Compound  Space group  Functional  Result
InAl(BO3)2  R-3  r2SCAN + SOC  valence-band spin-splitting energy 0.00 meV; coefficient α of the SOC-induced valence-band spin splitting 0.00 eV Å; spin-splitting energy ΔE (CB) 0.00 meV; spin-splitting coefficient αCB 0.00 eV Å
LiLa2CuO2S2  P-4m2  r2SCAN + SOC  valence-band spin-splitting energy 0.00 meV; spin-splitting energy ΔE (CB) 0.00 meV